Computed values

crystal & symmetry & functional & result \\
\hline
FrMn(HSO$_4$)(SO$_4$)·2H$_2$O & P1 & r2SCAN+U & minimum H–O interatomic distance 0.97 Å; minimum S–O interatomic distance 1.45 Å; minimum Mn–O interatomic distance 2.15 Å; minimum Fr–O interatomic distance 3.13 Å \\
Au$_2$CsRbTe$_4$Zr & P2 & r2SCAN+rVV10 & minimum Au–Te interatomic distance 2.77 Å; minimum Zr–Te interatomic distance 2.77 Å; minimum Cs–Te interatomic distance 3.82 Å; minimum Rb–Te interatomic distance 3.83 Å \\
CeCs$_4$Se$_8$Y$_3$ & R$\bar{3}$m & r2SCAN+rVV10 & minimum Y–Se interatomic distance 2.89 Å; minimum Ce–Se interatomic distance 2.97 Å; minimum Cs–Se interatomic distance 3.53 Å \\
FeNiP$_2$Y & I$\bar{4}$m2 & r²SCAN & minimum Fe–P interatomic distance 2.25 Å; minimum Ni–P interatomic distance 2.25 Å; minimum Y–P interatomic distance 2.98 Å \\
Sr2AgZnF8 & P-1 & r²SCAN & minimum Zn–F interatomic distance 1.96 Å; minimum Ag–F interatomic distance 2.09 Å; minimum Sr–F interatomic distance 2.46 Å \\
CFe$_2$GeY & Cmcm & r²SCAN & minimum Fe–C interatomic distance 1.82 Å; minimum Fe–Ge interatomic distance 2.43 Å; minimum Y–C interatomic distance 2.59 Å \\
Np$_2$O$_9$PbRb$_3$ & P$\bar{3}$m1 & r2SCAN+U & minimum Np–O interatomic distance 2.02 Å; minimum Pb–O interatomic distance 2.31 Å; minimum Rb–O interatomic distance 3.03 Å \\
Nb$_6$Sn$_6$Zr & P6/mmm & r²SCAN & nearest-neighbour Nb–Nb distance 2.87 Å; minimum Nb–Sn interatomic distance 2.90 Å; minimum Zr–Sn interatomic distance 3.05 Å \\
C$_4$H$_{12}$N$_4$O$_6$ & C2/c & r2SCAN+rVV10 & minimum H–N interatomic distance 1.04 Å; minimum C–H interatomic distance 1.09 Å; minimum O–N interatomic distance 1.24 Å \\
In$_2$LaZn$_9$ & R$\bar{3}$m & r²SCAN & nearest-neighbour Zn–Zn distance 2.58 Å; minimum Zn–In interatomic distance 3.03 Å; minimum La–Zn interatomic distance 3.14 Å \\
potassium manganate (K$_2$MnO$_4$) & Pnma & r2SCAN+U & minimum Mn–O interatomic distance 1.63 Å; minimum K–O interatomic distance 2.69 Å \\
AlCCo$_2$Fe & P4/mmm & r²SCAN & minimum Co–C interatomic distance 1.85 Å; minimum Fe–C interatomic distance 1.88 Å; minimum Fe–Al interatomic distance 2.62 Å \\
ErNa$_4$Pm$_3$S$_8$ & R$\bar{3}$m & r²SCAN & minimum Er–S interatomic distance 2.75 Å; minimum Pm–S interatomic distance 2.81 Å; minimum Na–S interatomic distance 2.92 Å \\
EuIn$_4$ & C2/m & r²SCAN & nearest-neighbour In–In distance 2.87 Å; minimum Eu–In interatomic distance 3.39 Å \\
CuC$_2$NH$_2$Br & P$\bar{1}$ & r2SCAN+rVV10 & minimum C–H interatomic distance 1.08 Å; minimum C–N interatomic distance 1.34 Å; minimum Cu–N interatomic distance 1.97 Å; minimum Cu–Br interatomic distance 2.48 Å \\
AlLa$_{12}$Ni$_6$ & Im$\bar{3}$ & r²SCAN & nearest-neighbour Ni–Ni distance 2.57 Å; minimum La–Ni interatomic distance 2.76 Å; minimum La–Al interatomic distance 3.65 Å \\
CsPb$_2$Pd & Cmcm & r²SCAN & minimum Pd–Pb interatomic distance 2.84 Å; minimum Cs–Pd interatomic distance 3.81 Å \\
Gd$_2$O$_6$Te & P2$_1$2$_1$2$_1$ & r²SCAN & minimum Te–O interatomic distance 1.90 Å; minimum Gd–O interatomic distance 2.27 Å \\
Ga$_4$Zn$_2$Zr$_3$ & C2/m & r²SCAN & minimum Zn–Ga interatomic distance 2.43 Å; minimum Zr–Ga interatomic distance 2.90 Å \\
PtRhRu & Pmmn & r²SCAN & minimum Ru–Pt interatomic distance 2.64 Å; nearest-neighbour Ru–Ru distance 2.64 Å; nearest-neighbour Rh–Rh distance 2.69 Å \\
AuCuI$_6$K$_2$ & I4/mmm & r2SCAN+rVV10 & minimum Cu–I interatomic distance 2.49 Å; minimum Au–I interatomic distance 2.68 Å; minimum K–I interatomic distance 4.03 Å \\
CuMgRuZn & Pmmm & r²SCAN & minimum Mg–Cu interatomic distance 2.61 Å; minimum Ru–Zn interatomic distance 2.61 Å \\
CsZn4SbO7 & P63mc & r²SCAN & minimum Zn–O interatomic distance 1.92 Å; minimum Sb–O interatomic distance 2.02 Å; minimum Cs–O interatomic distance 3.08 Å \\
Ca6Mg5Ag & Cmmm & r²SCAN & minimum Ca–Ag interatomic distance 3.27 Å; minimum Ca–Mg interatomic distance 3.33 Å \\
G-phase Ge$_7$Hf$_6$Ni$_{16}$ & - & r²SCAN & minimum Ni–Ge interatomic distance 2.35 Å; minimum Hf–Ni interatomic distance 2.77 Å \\
CFe$_{16}$Si$_7$U$_6$ & Fm$\bar{3}$m & r²SCAN & minimum Fe–Si interatomic distance 2.44 Å; minimum U–C interatomic distance 2.51 Å; nearest-neighbour Fe–Fe distance 2.54 Å \\
Pt$_2$Y$_6$Zn & Immm & r²SCAN & minimum Y–Pt interatomic distance 2.76 Å; minimum Y–Zn interatomic distance 3.08 Å \\
F$_6$Na$_2$PuRb & R3 & r²SCAN & minimum Na–F interatomic distance 2.23 Å; minimum Pu–F interatomic distance 2.29 Å; minimum Rb–F interatomic distance 2.73 Å \\
Ba$_2$Cu$_3$FO$_6$Y & Pmmm & r²SCAN & minimum Cu–O interatomic distance 1.85 Å; minimum Cu–F interatomic distance 1.97 Å; minimum Y–O interatomic distance 2.39 Å; minimum Ba–O interatomic distance 2.78 Å \\
NiSi$_3$Sr$_2$ & Pmm2 & r²SCAN & minimum Ni–Si interatomic distance 2.26 Å; nearest-neighbour Si–Si distance 2.40 Å; minimum Sr–Si interatomic distance 3.27 Å \\
lanthanum cobalt manganite (La$_2$CoMnO$_6$) & C2/m & r2SCAN+U & minimum Mn–O interatomic distance 1.91 Å; minimum Co–O interatomic distance 2.04 Å; minimum La–O interatomic distance 2.40 Å \\
Ag$_2$S$_4$SbTe & C2/c & r²SCAN & minimum Ag–S interatomic distance 2.53 Å; minimum Te–S interatomic distance 2.66 Å; minimum Sb–S interatomic distance 2.78 Å \\